Fe₅Ti₃P₄ (Pm, No. 6) by r²SCAN -> E_form -0.81 eV atom⁻¹
Ga₃InRh₄ (I4/mmm, No. 139) by r²SCAN -> E_form -0.64 eV atom⁻¹